Computed values

CuInMg2S4 (space group #31) by DFT-HSE06 => formation energy per atom -1.10 eV/atom
BiGaLaSb (1 3 1) (space group #20) by r²SCAN+rVV10 => surface energy σ 0.76 J/m²